| Compound | Space group | System | Functional | Energy of substitution [eV] |
|---|---|---|---|---|
| cesium lead bromide | R-3c | Pb-site Bi (Bi_Pb), 1 in every 6 substituted | MACE-MPA-0 (machine-learned potential) | 0.78 |